Calculated properties

Formula & Symmetry & Case & Theory & Remark & Defect formation energy [eV] \\
\hline
Sr$_2$Rh$_4$ZnSn$_3$ & P$\bar{4}$m2 & neutral Va$_{Sn}$ defect (4-fold site), 30-atom cell, from the pure elements & DFT (r2SCAN) & - & 2.60 \\
Ta$_2$Sn$_3$S$_2$Se$_8$ & P3m1 & neutral Va$_{Se}$ defect (site 6 of 8), 45-atom cell, from the pure elements & DFT (LDA) & doubtful: it includes the strain energy of another functional's geometry & 1.25 \\
K$_2$NaInAs$_2$ & C2/c & neutral K$_{In}$ defect, 24-atom cell, from the pure elements & LAK & doubtful: it includes the strain energy of another functional's geometry & 2.42 \\
La2RhAu3Zn4 & P-4m2 & neutral Zn-on-Au antisite (4-fold site), 30-atom cell, from the pure elements & BEEF-vdW & doubtful: it includes the strain energy of another functional's geometry & 0.24 \\
ScHfAl$_4$ & F$\bar{4}$3m & neutral Sc$_{Al}$ defect, 48-atom cell, from the pure elements & DFT-PBEsol & - & 1.47 \\
Au$_2$AgCuIn$_2$ & P$\bar{4}$m2 & neutral H$_{i}$ defect, 24-atom cell, from the pure elements & DFT-PBEsol & - & 0.73 \\
In$_5$GaP$_6$ & P3m1 & neutral Va$_{In}$ defect (site 3 of 5), 36-atom cell, from the pure elements & DFT-PBEsol & doubtful & 4.09 \\
TiCo4Cu & F-43m & neutral Ti-on-Cu antisite, 24-atom cell, from the pure elements & DFT-PBEsol & - & -1.50 \\
BiAsSe$_3$ & - & neutral As$_{Se}$ defect (next to 3 As and 3 Bi) in a sheet, 45-atom cell, from the pure elements & DFT (r2SCAN) & doubtful: it includes the strain energy of another functional's geometry & 1.29 \\
InCrGaF6 & C2 & neutral F interstitial, 27-atom cell, from the pure elements & hybrid DFT (HSE06) & - & -3.03 \\
Sn$_2$Ge$_3$SSe$_4$ & Cm & neutral Va$_{Ge}$ defect (site 3 of 3), 30-atom cell, from the pure elements & DFT-PBEsol & - & 0.47 \\
TaNbFe2B2 & Amm2 & neutral Ta vacancy, 30-atom cell, from the pure elements & MACE-MPA-0 (machine-learned potential) & - & 3.78 \\